Calculated properties

Rh3P3I5Br (space group P31m, No. 157) was studied in vdW-DF2, where its second-order elastic constant C44 equals 4.60 GPa and its polycrystalline Poisson's ratio ν (Hill average) equals 0.313.